Simulation summary

* monoclinic lithium cerium bismuth arsenide Li3CeBiAs (No. 12): PBEsol density 6.079 g/cm³, mean distance to the closest neighbouring atom 2.712 Å, unit-cell parameter a 16.10 Å, length of lattice vector b 4.416 Å, c 7.739 Å, conventional-cell β 118.0 deg
* orthorhombic strontium calcium zinc nitride SrCa2ZnN (No. 47), Sr-site K (K_Sr), 1 in every 6 substituted: r2SCAN+D3(BJ) ΔE_sub 1.52 eV
* orthorhombic cesium rubidium silver phosphide CsRbAgP (No. 40): BLYP directional harmonic mean hole mass ⟨1/mh*⟩⁻¹ 1.694 m₀
* tetragonal Pt-Au compound PtAu2 (No. 139), neutral Pt antisite on the Au site (Pt_Au), 27-atom simulation cell, Pt-rich chemical potentials: optB86b-vdW (remark: doubtful: it includes the strain energy of another functional's geometry) defect formation energy 0.11 eV